{"compound": "K2NiF4", "space_group": "I4/mmm", "experiment": "ordered moment 2 μB (K2NiF4 type, for Ni)", "method": "DFT-HSE06", "remark": "not the ground state", "largest atomic spin magnetic moment [μ_B]": 1.768}
{"compound": "trigonal CrSeBr", "space_group": "P3m1, trigonal", "system": "ultrathin sheet, 3 layers thick", "method": "rMS-RPBEl", "largest atomic spin magnetic moment [μ_B]": 3.174}
{"compound": "triclinic TiAgF6", "space_group": "P-1, triclinic", "method": "DFT-PBEsol", "largest atomic spin magnetic moment [μ_B]": 0.592}
{"compound": "tavorite VPO4F", "method": "DFT-PBEsol", "largest atomic spin magnetic moment [μ_B]": 0.838}
{"compound": "trigonal Ho2CN2O2", "space_group": "P-3m1, trigonal", "method": "DFT-HSE06", "largest atomic spin magnetic moment [μ_B]": 3.947}
{"compound": "rhombohedral SrRhF6", "space_group": "R-3m, rhombohedral", "method": "r²SCAN+D3(BJ)", "largest atomic spin magnetic moment [μ_B]": 0.595}
{"compound": "Gd2S3", "space_group": "Pnma", "system": "(001) surface, 22.6 Å film", "method": "DFT-HSE06", "largest atomic spin magnetic moment [μ_B]": 7.020}
{"compound": "orthorhombic Mn2ZrWO8(010) surface", "space_group": "Cmmm, orthorhombic", "system": "7.0 Å thick film", "method": "DFT-HSE06", "remark": "not the ground state", "largest atomic spin magnetic moment [μ_B]": 3.508}
{"compound": "tetragonal PbTiO3", "system": "Pb-site Ru (RuPb), sublattice concentration 1/8", "method": "DFT-r2SCAN", "remark": "doubtful", "largest atomic spin magnetic moment [μ_B]": 1.441}
{"compound": "BaYb2NiO5", "space_group": "Immm", "system": "(100) surface, 3.7 Å film", "method": "DFT-PBEsol", "remark": "4f moments left out", "largest atomic spin magnetic moment [μ_B]": 1.452}
{"compound": "orthorhombic Gd2CuO4", "space_group": "Cmce, orthorhombic", "method": "DFT-HSE06", "largest atomic spin magnetic moment [μ_B]": 6.916}
{"compound": "tetragonal SrCaCu2F8", "space_group": "I-4, tetragonal", "method": "LDA+U", "largest atomic spin magnetic moment [μ_B]": 0.755}
{"compound": "trigonal KAgSiF6", "space_group": "P312, trigonal", "system": "Ag-site Mg (MgAg), sublattice concentration 1/6", "method": "mTASK", "remark": "doubtful: the result may have an error that comes from the set-up or the analysis", "largest atomic spin magnetic moment [μ_B]": 0.206}
{"compound": "orthorhombic CrAl", "space_group": "Pnma, orthorhombic", "method": "PBEsol+SOC", "largest atomic spin magnetic moment [μ_B]": 0.001}
{"compound": "SnGeSi4N8", "space_group": "I-4", "system": "neutral Sn vacancy, 56-atom cell", "method": "DFT-HSE06", "remark": "doubtful: two programs disagree under PBEsol", "largest atomic spin magnetic moment [μ_B]": 0.588}
{"compound": "PbMn2Cl6", "space_group": "P-31m", "system": "(11-20) surface, 12.9 Å film", "method": "DFT-HSE06", "remark": "doubtful: the result may have an error that comes from the set-up or the analysis", "largest atomic spin magnetic moment [μ_B]": 4.609}